| Compound | Space group | Case | Functional | Remark | Result |
|---|---|---|---|---|---|
| gaseous trimethoxy(propyl)silane (Si(nPr)(OMe)3) | - | C atom (bonded to 3 H and O; one of 3 alike), gas phase, single molecule | r²SCAN on r²SCAN+rVV10 geometries | - | Bader charge of C (ground state) 0.50 e; Bader charge of C (with the core hole, counting its charge) -0.57 e; range of the initial-state C 1s shifts over the like atoms (highest less lowest) 0.20 eV |
| unsupported (100) nanosheet comprising 8 cationic layers of orthorhombic Pca21-HfO₂ | - | bare slab, in-plane cell relaxed, areas taken before relaxation, polar axis [001] | r²SCAN+rVV10 | not checked against measurements | surface energy (mean of both faces) 1.83 J/m2; energy relative to the bulk monoclinic (P21/c) phase 404.7 meV per cation; energy of the crystal that it was cut from relative to the bulk monoclinic (P21/c) phase 44.8 meV per cation; magnitude of the difference between its faces' vacuum levels 0.00 eV |
| amorphous InGaZnO4 (cooled at 270 K/ps) | - | Ga atom (bonded to 4 O; 3.62 Å from the defect) at an O vacancy (charge +2; the missing O was bonded to 3 In; nearest metals In at 2.3 Å, In at 2.5 Å, In at 2.7 Å, In at 3.2 Å and Ga at 3.5 Å) | HSE06 on r²SCAN geometries | such values missed their lab check; a learned potential made the glass | quadrupole coupling C_Q of ⁷¹Ga 13.5 MHz |
| Ti₅Si₃ | P6₃/mcm, #193 | Na impurity, rich limits from the elemental reference phases or the onset of spontaneous vacancy formation, neglecting secondary compound phases | RPBE on r²SCAN geometries | the same calculation in r2SCAN missed its lab check | equilibrium activation energy of diffusion by Ti vacancies, from its most stable site (Ti-rich) 5.08 eV; equilibrium activation energy of diffusion by Ti vacancies, from its most stable site (Si-rich) 3.88 eV |
| HCl adsorbed on an α-cristobalite SiO₂(101) slab carrying 4.9 OCH₃ per nm² | - | undissociated, 0.61 molecules/nm² | HSE06-D3//r²SCAN+rVV10 | not checked against measurements | adsorption energy (negative if bound) -0.36 eV |
| θ-CuAl₂ (101)[010] symmetric tilt grain boundary with Si replacing Cu | - | number of solute atoms per unit GB area = 4.34 nm⁻² | LAK + Landauer transport | the same calculation in r2SCAN missed its lab check on pure metals' clean boundaries; a lower structure of the clean boundary exists; the solute hardly binds there; the solute's site lies off the boundary plane; may not be converged | specific resistance added to the clean boundary's 0.232 fΩ m²; specific resistance 0.909 fΩ m²; mean electron reflection probability 46.5 %; Landauer conductance per area 0.5116 ×10¹⁵ S/m² |
| hydroxylated monoclinic ZrO2(-111), with 4.5 bridging OH per nm² | - | reaction O-H* + Hf(OtBu)4 → O-Hf(OtBu)3* + tBuOH (Hf(OtBu)4 = tetrakis(tert-butoxo)hafnium), 1.33 nm² cell, gas at 10 Pa | transition-state theory on optB88-vdW//r²SCAN+rVV10 | r2SCAN+rVV10 missed its lab check on sticking probabilities; includes a rearrangement of the surface | log10 of the net rate per site in s⁻¹, ignoring competing reactions (150 °C) 4.1; log10 of the net rate per site in s⁻¹, ignoring competing reactions (250 °C) 4.0; log10 of the net rate per site in s⁻¹, ignoring competing reactions (350 °C) 4.0; log10 of the net rate per site in s⁻¹, ignoring competing reactions (450 °C) 4.0 |
| RhCp(CO)2 + N₂H₄ thermal ALD of Rh on an Rh(211) substrate | - | doses: 10 Pa for 2 s then 100 Pa for 10 s, with 5 s purges | a mean-field microkinetic model on rev-vdW-DF2 (worse than guessing on published processes) | this model missed its lab check; every site acts as a step edge in the model; the precursor already loosens a ligand as it lands; the model has no sink for the precursor's carbon, so any that stays limits growth; self-limited growth | net Rh growth per cycle (400 °C) 2.8 atoms/nm² |
| Ru(0001)-p(2×2)-O (θ = 1/4, hcp sites) | - | O atom (bonded to C, and to Ru of the surface) of intact adsorbed acetic acid, coverage 0.99 × 10¹⁴ cm⁻² | PBEsol ΔSCF on r²SCAN+rVV10 geometries | - | core-level O 1s binding energy (from the Fermi level, calibrated to one measured line) 532.14 eV |
| a-Si₃N₄ with 4.3 F/nm² and 4.3 NH/nm² | - | Mo(CO)6 adsorbed, 1.16 nm² of surface per supercell | transition-state theory on rev-vdW-DF2//r²SCAN+rVV10 | not checked against measurements; one patch of a glass that a learned potential made; the slab has a lower form | log10 of the rate constant of molecular desorption in s⁻¹ (150 °C) 12.3 |
| electron-induced dipolar dissociation of gaseous C₃F₃ into CF₂⁺ and C₂F⁻ | - | parent molecule: trifluoropropargyl radical | CCSD(T)//ωB97X-D3(BJ) | not checked against measurements | thermochemical threshold energy at 0 K 12.10 eV |
| wurtzite Ga₀.₇₅Sc₀.₂₅N alloyed with B at 4.17% of the cation sites | - | no applied stress, one quasirandom Ga₃₄Sc₁₂B₂N₄₈ supercell, single-domain homogeneous reversal by way of the h-BN-type structure | DFT-r2SCAN | not checked against measurements | switching barrier 259.1 meV per formula unit; energy of the reversed state relative to the start, with the dopants left in place -0.2 meV per formula unit |
| adlayer of atomic Ti on Si/Ti-terminated C54-TiSi2(131) (axes a < b < c) | - | slab area 1.11 × 10⁻¹⁴ cm² per cell | rev-vdW-DF2 | - | work function (0.9 per nm²) 3.99 eV; mean Bader charge per adsorbate (0.9 per nm²) 0.92 e |
| interstitial Ge in organosilicate glass (SiCOH) with a CH3/Si ratio of 2/3 | - | charge state 0, averaged over cells | DFT-r2SCAN | the glass is a bond-switching model | Bader charge of Ge (at the transition state of migration) 0.61 e; net spin moment (at the transition state of migration) 0 μB; distance from Ge to its nearest atom (at the transition state of migration) 1.62 Å; strain energy of the glass (at the transition state of migration) 4.35 eV |
| extra Zn atom in PSG with P:Si = 1:8 | - | Fermi level in the centre of the gap | DD-PBE0 on r²SCAN geometries | not checked against measurements; the glass is a bond-switching model; no lower charge was tried | most stable charge state 2 e |
| cleavage of the Ti–O bond by H₃PO₄ in water for the Ti(OH)₂F-OTi(OH)₃ cluster model of TiO₂ | - | with 3 extra explicit water molecules and 1 M etchant, route where the new group first attaches to the metal | ωB97M-V/C-PCM//B3LYP-D4 | this method missed its lab check; no saddle was found, so a constrained structure stands in for it; includes the metal's uptake of water; the metal may hold too few waters; forms with a further bridge, which can be much lower, were left out | Gibbs energy of the third transition state relative to the separated reactants (Ti-O breaks, 25 °C) 14.1 kJ/mol |
| TaN | P-6m2, #187 | random distribution of nitrogen vacancies, c = 11.8/100 per lattice site, or 24% relative to N sites only, static ions, directional average | LDA + Kubo-Greenwood on PBEsol geometries | not checked against measurements; unreliable and perhaps mostly an artifact, as the method gives even the perfect crystal a sizable resistivity; the host has few or slow carriers, so it may be off severalfold | residual resistivity 463 μΩ cm; residual resistivity per defect concentration 39 μΩ cm per % of sites |
| ordered In₀.₇₅Al₀.₂₅As | P-43m, #215 | Sb_{Al}, chemically ordered alloy | DFT-HSE06 | spin-orbit coupling matters here, and is left out | transition level above valence band (+2/+1) 0.71 eV; transition level below conduction band (+2/+1) 0.33 eV |
| amorphous In-Ga-Zn-O (In:Ga:Zn = 2:2:1) | - | O atom (bonded to 2 In, 1 Ga and 1 Zn; 2.98 Å from the defect) at interstitial H (charge -1; as a hydroxyl; nearest metals Ga at 2.3 Å, In at 2.6 Å, In at 2.7 Å, Ga at 2.7 Å and In at 2.9 Å) | LAK on r²SCAN geometries | such values missed their lab check; a learned potential made the glass; the structure isn't a minimum in HSE06; metals trap two of the electrons, and in HSE06 such forms are almost never as stable as charge +1 | quadrupole coupling C_Q of ¹⁷O -1.87 MHz |
| SiBr₄(ads) → SiBr₃(ads) + Br(ads) on Si-terminated NbSi₂(10-12) | - | - | rev-vdW-DF2 | this method missed its lab check | activation barrier from the adsorbed reactant 0.27 eV; energy of the transition state relative to the gas-phase reactant -0.24 eV |
| Cu(110) (clean surface) | - | reaction H2 → H* + H*, 1.08 nm² of surface per supercell | r²SCAN+rVV10 | not checked against measurements | reaction energy (from the separated reactants to the adsorbed products) -0.62 eV |
| amorphous indium gallium oxide with an atomic In:Ga ratio of 1:2 | - | O atom (bonded to 3 Ga; 3.42 Å from the defect) at interstitial H (charge -1; as H on metal; nearest metals Ga at 1.5 Å, Ga at 2.1 Å, In at 2.8 Å, Ga at 2.8 Å and In at 2.9 Å) | HSE06 on r²SCAN geometries | such values missed their lab check; a learned potential made the glass; usually not the lowest form at this charge | quadrupole coupling C_Q of ¹⁷O 4.38 MHz |
| rhombohedral LiNbO₃ | R3c, #161 | Cu_{Li} | DFT-r2SCAN | - | distance from the Cu atom to its nearest neighbour, O (charge +4) 1.89 Å; displacement of the Cu atom from the lattice site (charge +4) 0.23 Å; distance from the Cu atom to its nearest neighbour, O (charge +3) 1.89 Å; displacement of the Cu atom from the lattice site (charge +3) 0.21 Å; distance from the Cu atom to its nearest neighbour, O (charge +2) 1.99 Å; displacement of the Cu atom from the lattice site (charge +2) 0.17 Å |
| gaseous Zr(NH2)(OMe)3 | - | - | PBE0-D3(BJ) | - | Zr-N distance (centre to ligand) 2.052 Å; Zr-O distance (centre to ligand) 1.924 Å; intrinsic atomic orbital charge on the central Zr 1.59 e; Bader charge on the central Zr 2.61 e |